Computed values

| formula | symmetry | case | theory | remark | vertical emission energy for radiative hole capture at charge state -2 [eV] | vertical valence-band-to-defect transition energy, initial charge -1 [eV] |
|---|---|---|---|---|---|---|
| monoclinic HfO2 | P21/c | Ti on Hf's site next to interstitial N, net spin 0 μB at charge -1 and 1 μB at charge -2, in a metastable form at charge -1 | r²SCAN | one charge is never the lowest (negative U); the host also self-traps holes; such energies were too low in their lab check | 2.72 | 4.40 |